1. N_O in low-density a-InGaZnO4 (4.75 g/cm³), at an O site with original bond lengths of 1.86 and 1.89 Å (Ga–O) and 2.23 Å (In–O): DFT-HSE06 (remark: a learned potential made the glass; not checked against measurements, and a related check on crystals missed; a single hole may be bound too weakly; one site in one model; includes a lasting rearrangement of the glass) (0/+1) donor level below the conduction band 0.66 eV, (0/+1) donor level above the valence band 2.04 eV